Q: What does DD-RSH-CAM give for the point defect Ir_In in monoclinic ordered In0.125Al0.875N (Cm) (an ordered alloy)?
A: The d_NN(Ir–N) at q = -1 is 2.10 Å, the Ir dopant offset from the lattice site at q = -1 is 0.13 Å, the d_NN(Ir–N) at q = -2 is 2.01 Å and the Ir dopant offset from the lattice site at q = -2 is 0.46 Å.

Task: estimate the HSE result for the point defect Ir_Sc in monoclinic ordered Sc0.125Al0.875N (Cm) (an ordered alloy).
Answer: d_NN(Ir–N) at q = -4 2.09 Å and Ir dopant offset from the lattice site at q = -4 0.63 Å